Computed values

Calculations on MgMo2O7 (P21/c) with r2SCAN yield a rms displacement along one axis at 298 K (Mg) of 0.099 Å, a rms displacement along one axis at 298 K (Mo) of 0.100 Å and a rms displacement along one axis at 298 K (O) of 0.142 Å.
Calculations on BeHgTe2 (Pna21, #33) with r²SCAN+rVV10 yield a rms displacement along one axis at 298 K (Hg) of 0.149 Å, a rms displacement along one axis at 298 K (Be) of 0.116 Å and a rms displacement along one axis at 298 K (Te) of 0.107 Å.
Calculations on MgAg2GeS4 (I-4, #82) with r2SCAN yield a rms displacement along one axis at 298 K (Ag) of 0.180 Å, a rms displacement along one axis at 298 K (Mg) of 0.127 Å, a rms displacement along one axis at 298 K (Ge) of 0.103 Å and a rms displacement along one axis at 298 K (S) of 0.124 Å.
With r²SCAN+U, we obtain for LiMnVF6 (P42nm) a rms displacement along one axis at 298 K (Li) of 0.138 Å, a rms displacement along one axis at 298 K (Mn) of 0.095 Å, a rms displacement along one axis at 298 K (V) of 0.082 Å and a rms displacement along one axis at 298 K (F) of 0.115 Å.
With r2SCAN, we obtain for magnesium oxide a rms displacement along one axis at 298 K (Mg) of 0.062 Å and a rms displacement along one axis at 298 K (O) of 0.062 Å.
With r2SCAN, we obtain for G-phase Al16Ni7Sc6 a rms displacement along one axis at 298 K (Sc) of 0.080 Å, a rms displacement along one axis at 298 K (Ni) of 0.080 Å and a rms displacement along one axis at 298 K (Al) of 0.074 Å.
Calculations on Fe4SrBaO8 (P-31m, #162) with r²SCAN+U yield a rms displacement along one axis at 298 K (Ba) of 0.119 Å, a rms displacement along one axis at 298 K (Sr) of 0.088 Å, a rms displacement along one axis at 298 K (Fe) of 0.082 Å and a rms displacement along one axis at 298 K (O) of 0.115 Å.
Calculations on CdDyCsSe3 (Cmcm, #63) with r²SCAN+rVV10 yield a rms displacement along one axis at 298 K (Cs) of 0.154 Å, a rms displacement along one axis at 298 K (Dy) of 0.104 Å, a rms displacement along one axis at 298 K (Cd) of 0.120 Å and a rms displacement along one axis at 298 K (Se) of 0.108 Å.
Calculations on BaMn2P2O8 (R-3, #148) with r²SCAN+U yield a rms displacement along one axis at 298 K (Ba) of 0.099 Å, a rms displacement along one axis at 298 K (Mn) of 0.087 Å, a rms displacement along one axis at 298 K (P) of 0.071 Å and a rms displacement along one axis at 298 K (O) of 0.093 Å.
With r²SCAN+rVV10, we obtain for Rb3AsSe4 (Pnma, #62) a rms displacement along one axis at 298 K (Rb) of 0.179 Å, a rms displacement along one axis at 298 K (As) of 0.129 Å and a rms displacement along one axis at 298 K (Se) of 0.158 Å.
Calculations on barium triselenide (P-421m, #113) with r²SCAN+rVV10 yield a rms displacement along one axis at 298 K (Ba) of 0.117 Å and a rms displacement along one axis at 298 K (Se) of 0.113 Å.
Calculations on ScCuBaS3 (Cmcm, #63) with r2SCAN yield a rms displacement along one axis at 298 K (Ba) of 0.100 Å, a rms displacement along one axis at 298 K (Cu) of 0.106 Å, a rms displacement along one axis at 298 K (Sc) of 0.086 Å and a rms displacement along one axis at 298 K (S) of 0.086 Å.
Calculations on brannerite-type zinc metavanadate (C2/m, #12) with r2SCAN yield a rms displacement along one axis at 298 K (Zn) of 0.111 Å, a rms displacement along one axis at 298 K (V) of 0.075 Å and a rms displacement along one axis at 298 K (O) of 0.098 Å.
With r2SCAN, we obtain for CuPSe (Pnma, #62) a rms displacement along one axis at 298 K (Cu) of 0.110 Å, a rms displacement along one axis at 298 K (P) of 0.090 Å and a rms displacement along one axis at 298 K (Se) of 0.093 Å.
With r²SCAN+U, we obtain for MnYGeO5 (P-1, #2) a rms displacement along one axis at 298 K (Y) of 0.074 Å, a rms displacement along one axis at 298 K (Mn) of 0.066 Å, a rms displacement along one axis at 298 K (Ge) of 0.064 Å and a rms displacement along one axis at 298 K (O) of 0.085 Å.
Calculations on IrInBa4O8 (Cmmm, #65) with r2SCAN yield a rms displacement along one axis at 298 K (Ba) of 0.084 Å, a rms displacement along one axis at 298 K (In) of 0.064 Å, a rms displacement along one axis at 298 K (Ir) of 0.058 Å and a rms displacement along one axis at 298 K (O) of 0.101 Å.
With r2SCAN, we obtain for AlPtLa (Pnma, #62) a rms displacement along one axis at 298 K (La) of 0.092 Å, a rms displacement along one axis at 298 K (Pt) of 0.092 Å and a rms displacement along one axis at 298 K (Al) of 0.096 Å.
Calculations on CsEr2Ag3Te5 (Cmcm) with r²SCAN+rVV10 yield a rms displacement along one axis at 298 K (Cs) of 0.140 Å, a rms displacement along one axis at 298 K (Ag) of 0.152 Å, a rms displacement along one axis at 298 K (Er) of 0.113 Å and a rms displacement along one axis at 298 K (Te) of 0.112 Å.
With r²SCAN+U, we obtain for GdCrTeO6 (P-31c) a rms displacement along one axis at 298 K (Gd) of 0.069 Å, a rms displacement along one axis at 298 K (Cr) of 0.060 Å, a rms displacement along one axis at 298 K (Te) of 0.055 Å and a rms displacement along one axis at 298 K (O) of 0.078 Å.
With r2SCAN, we obtain for Ti2ZnN (P63/mmc) a rms displacement along one axis at 298 K (Ti) of 0.059 Å, a rms displacement along one axis at 298 K (Zn) of 0.106 Å and a rms displacement along one axis at 298 K (N) of 0.063 Å.
With r2SCAN, we obtain for Li2(OH)I (Pnma) a rms displacement along one axis at 298 K (Li) of 0.182 Å, a rms displacement along one axis at 298 K (O) of 0.156 Å, a rms displacement along one axis at 298 K (H) of 0.229 Å and a rms displacement along one axis at 298 K (I) of 0.178 Å.
Calculations on Ga2SnTe (I-42d) with r²SCAN+rVV10 yield a rms displacement along one axis at 298 K (Ga) of 0.122 Å, a rms displacement along one axis at 298 K (Sn) of 0.115 Å and a rms displacement along one axis at 298 K (Te) of 0.108 Å.
With r2SCAN, we obtain for HgZn3O4 (Pmn21) a rms displacement along one axis at 298 K (Hg) of 0.121 Å, a rms displacement along one axis at 298 K (Zn) of 0.095 Å and a rms displacement along one axis at 298 K (O) of 0.096 Å.
With r²SCAN+rVV10, we obtain for chalcopyrite ZnSiSb2 a rms displacement along one axis at 298 K (Zn) of 0.116 Å, a rms displacement along one axis at 298 K (Si) of 0.097 Å and a rms displacement along one axis at 298 K (Sb) of 0.098 Å.